Calculated properties

compound; symmetry; system; functional; remark; result
BaCuGe₃; -; (100) thin film, thickness: approx. 9 Å, indexing: ordered cell; PBEsol; doubtful; density of states within about 0.2 eV of the Fermi level 0.307 states/eV per atom
Y₅PdIn₄; No. 123; -; optB88-vdW; -; density of states within about 0.2 eV of the Fermi level 0.594 states/eV per atom
CoNi; -; (001) thin film, t_film ≈ 8 Å, surface ∥ parent {10-11}_hex, Fe replacing the outermost Co; r2SCAN; -; "density of states within about 0.2 eV of the Fermi level 0.919 states/eV per atom; spin polarisation near the Fermi level -69.82 %; largest spin moment on one atom 3.019 μB"
cerium antimonide (CeSb); No. 225; (110) slab, 6.6 Å thick; PBEsol; -; "density of states within about 0.2 eV of the Fermi level 4.474 states/eV per atom; spin polarisation near the Fermi level 87.99 %; largest spin moment on one atom 1.000 μB"
YIr₃; No. 12; (100) slab, 8.6 Å thick; r2SCAN+rVV10; -; density of states within about 0.2 eV of the Fermi level 0.889 states/eV per atom
Hf₆CN₅; No. 65; (010) slab, 6.8 Å thick; WC; doubtful; density of states within about 0.2 eV of the Fermi level 0.202 states/eV per atom
TiFeCoGa; No. 216; -; PBEsol; -; "density of states within about 0.2 eV of the Fermi level 0.192 states/eV per atom; mean Fermi velocity 2.331 10⁵ m/s"
Ni3Si4; C2/m; -; LDA; -; density of states within about 0.2 eV of the Fermi level 0.335 states/eV per atom
Cr₂Hf₂C₃; No. 12; (001) slab, 14.5 Å thick; r2SCAN; doubtful; "density of states within about 0.2 eV of the Fermi level 0.325 states/eV per atom; spin polarisation near the Fermi level 8.02 %; largest spin moment on one atom 2.210 μB"
YCu4Zn2; I4/mmm; (100) surface, 15.9 Å film; HISS; -; density of states within about 0.2 eV of the Fermi level 0.335 states/eV per atom
LaCo₂P₂; No. 129; (100) slab, 6.0 Å thick; PBEsol; -; "density of states within about 0.2 eV of the Fermi level 0.775 states/eV per atom; largest spin moment on one atom 0.000 μB"
TiNiCu₂; No. 129; (001) slab, 10.4 Å thick; LDA; -; density of states within about 0.2 eV of the Fermi level 0.695 states/eV per atom
Mg₅LaY₂; No. 139; -; r2SCAN; -; density of states within about 0.2 eV of the Fermi level 0.704 states/eV per atom
FeCo₅; No. 164; (10-10) slab, 13.6 Å thick; HSE12s; doubtful: the cells may differ in a second way, such as a distortion that only some of them made, so their differences needn't come from the stated change; "density of states within about 0.2 eV of the Fermi level 0.218 states/eV per atom; spin polarisation near the Fermi level 7.53 %; largest spin moment on one atom 3.385 μB"
Ca3Zn2Ge4; C2/m; (110) surface, 11.7 Å film; HSE06; -; density of states within about 0.2 eV of the Fermi level 0.223 states/eV per atom
CaYTeSe; No. 160; (11-20) slab, 8.4 Å thick; r2SCAN; -; density of states within about 0.2 eV of the Fermi level 0.592 states/eV per atom
La₂Cu₃Ga₆; No. 189; (10-10) slab, 6.6 Å thick; PBEsol; -; density of states within about 0.2 eV of the Fermi level 0.739 states/eV per atom
NiCuAl2; R3m; (11-20) surface, 6.8 Å film; LDA; -; density of states within about 0.2 eV of the Fermi level 0.680 states/eV per atom
RhPd₅; No. 123; (101) slab, 10.6 Å thick; MS-B86bl; doubtful; density of states within about 0.2 eV of the Fermi level 1.955 states/eV per atom
FeCo₂Ni₂; No. 166; -; r2SCAN; -; "density of states within about 0.2 eV of the Fermi level 0.804 states/eV per atom; spin polarisation near the Fermi level -67.04 %; shear modulus (Hill average) 92.39 GPa; Young's modulus (Hill average) 242.0 GPa; elastic constant C11 377.3 GPa; elastic constant C12 145.1 GPa"
SrLa₄Se₅; No. 139; (100) slab, 8.5 Å thick; PBEsol; -; density of states within about 0.2 eV of the Fermi level 0.613 states/eV per atom
RuRhNi₂; No. 119; (100) slab, 5.4 Å thick; HSE06; -; density of states within about 0.2 eV of the Fermi level 0.832 states/eV per atom
HfNb2Si2; P4/mbm; (100) surface, 10.2 Å film; vdW-DF-C09; -; density of states within about 0.2 eV of the Fermi level 0.790 states/eV per atom
Ti₄TaRu₃Cu₂; No. 160; (11-20) slab, 6.5 Å thick; HSE06; -; density of states within about 0.2 eV of the Fermi level 0.509 states/eV per atom